First-principles data

DFT-PBEsol run on cubic Rh7Al (space group Fm-3m), neutral rhodium vacancy (V_Rh) (next to 12 Rh), 32 atoms per supercell finished: electronic DOS in a window of about ±0.4 eV centered on the Fermi energy = 1.016 states/eV per atom
rev-vdW-DF2 run on hexagonal Sr7Au3 (space group P6_3mc), barium on the strontium site (Ba_Sr) (site 1 of 3), 3.57% Ba substitution finished: electronic DOS in a window of about ±0.4 eV centered on the Fermi energy = 0.746 states/eV per atom
DFT-HSE06 run on rhombohedral Ag3GaBi3S8 (space group R-3m) finished: electronic DOS in a window of about ±0.4 eV centered on the Fermi energy = 0.231 states/eV per atom
HISS run on L12 Ni3Sn (space group Pm-3m) finished: electronic DOS in a window of about ±0.4 eV centered on the Fermi energy = 0.430 states/eV per atom
HSE06+D3(BJ) run on Ta2W2S7Te (space group P1), Sc substituting for Ta (4-fold site), 1 in 4 finished: electronic DOS in a window of about ±0.4 eV centered on the Fermi energy = 0.306 states/eV per atom
DFT-PBEsol run on hexagonal Y2FeCo3 (space group P6_3/mmc) finished: electronic DOS in a window of about ±0.4 eV centered on the Fermi energy = 1.145 states/eV per atom, spin polarisation near the Fermi level = -38.76 %, G_VRH = 35.67 GPa, Hill-averaged Young's modulus = 97.29 GPa, elastic constant C11 = 173.1 GPa, elastic constant C12 = 101.0 GPa
HSEsol run on La2RhBi4 (space group P-4m2), neutral Bi vacancy (site 3 of 3), 28-atom cell finished: electronic DOS in a window of about ±0.4 eV centered on the Fermi energy = 0.529 states/eV per atom
DFT-HSE06 run on tetragonal Pt6PdSn (space group P4/mmm), neutral platinum vacancy (V_Pt) (next to 4 Pd and 8 Pt), 32 atoms per supercell finished: electronic DOS in a window of about ±0.4 eV centered on the Fermi energy = 0.717 states/eV per atom
DFT-HSE06 run on Ta4Cr9 (space group R-3m), neutral C interstitial, 52-atom cell finished: electronic DOS in a window of about ±0.4 eV centered on the Fermi energy = 0.525 states/eV per atom
r2SCAN+SOC run on tetragonal Ba2Cu3BiO6 (space group P4/mmm) finished: electronic DOS in a window of about ±0.4 eV centered on the Fermi energy = 0.412 states/eV per atom
WC run on Sc3In (space group Pm-3m), neutral Sc vacancy, 32-atom cell finished: electronic DOS in a window of about ±0.4 eV centered on the Fermi energy = 1.367 states/eV per atom
DFT-HSE06 run on monoclinic ordered W0.5Mo1.5C (space group P2), neutral molybdenum vacancy (V_Mo) (site 1 of 3), 24 atoms per supercell finished: electronic DOS in a window of about ±0.4 eV centered on the Fermi energy = 0.401 states/eV per atom
DFT-PBEsol run on cubic MnRh2In (space group Fm-3m) (remark: not the ground state) finished: electronic DOS in a window of about ±0.4 eV centered on the Fermi energy = 0.702 states/eV per atom, spin polarisation near the Fermi level = 63.03 %, maximum site-projected spin moment = 3.634 μB
DFT-r2SCAN run on TiS (space group P63/mmc), Sn substituting for Ti, 1 in 18 finished: electronic DOS in a window of about ±0.4 eV centered on the Fermi energy = 0.663 states/eV per atom
DFT-r2SCAN run on hexagonal NbMoN2 (space group P-6m2), neutral niobium vacancy (V_Nb), 36 atoms per supercell finished: electronic DOS in a window of about ±0.4 eV centered on the Fermi energy = 0.340 states/eV per atom
DFT-HSE06 run on La6AlBi (space group P4/mmm) finished: electronic DOS in a window of about ±0.4 eV centered on the Fermi energy = 1.007 states/eV per atom